[r2SCAN] cubic SrTiO3 (Pm-3m): incompressibility = 183 GPa [experimental value: bulk modulus = 172 GPa]